Computed values

| compound | case | functional | remark | ¹¹⁵In quadrupolar coupling constant C_Q [MHz] | quadrupolar asymmetry parameter η_Q |
|---|---|---|---|---|---|
| amorphous InGaZnO4 of low density (4.75 g/cm³) | In atom (bonded to 4 O; to 5 O without the defect; 3.28 Å from the defect) at an O vacancy holding one H (charge -1; as H on metal; the missing O was bonded to 1 In, 1 Ga and 1 Zn; nearest metals Zn at 1.6 Å, Ga at 2.0 Å, In at 2.5 Å, Ga at 3.2 Å and Zn at 3.7 Å) | r²SCAN | such values missed their lab check, which had only other elements; a learned potential made the glass; metals trap two of the electrons, and in HSE06 such forms are almost never as stable as charge +1 | -247 | 0.23 |